Calculated properties

When a defect pair of interstitial N and interstitial N in 2H-AlN (charge -1, spin 1/2, about C1 symmetry) is calculated with r2SCAN on HSE06 geometries, the total spin population on the Al atoms is 0.09 electrons and the total spin population on the N atoms is 0.91 electrons.